Computed values

According to PBEsol + non-self-consistent spin-orbit coupling on rescaled r2SCAN geometries, a free-standing (111) slab, 0.67 nm thick, of Ir (iridium) in Fm-3m, no. 225 (slab of 3 atomic layers, ordered O adlayer (7.8 atoms/nm²) on the top surface, 300 K, transport along [1-21]) (remark: not checked against measurements; functionals differ widely on its moments) has a G_ball/W (ΔEF = -0.2 eV) of 12.5 G₀/nm, a G_ball/W (ΔEF = -0.1 eV) of 12.5 G₀/nm, a G_ball/W (ΔEF = +0.1 eV) of 12.5 G₀/nm and a G_ball/W (ΔEF = +0.2 eV) of 11.7 G₀/nm.